Calculated properties

compound, symmetry, method, electron effective mass at 9° from the b axis [m₀], electron m* at 9° relative to the a–b plane normal [m₀], m_e* (10° from a*) [m₀]
C26H30O10, P-1, r²SCAN+rVV10, 2.4, 14, 44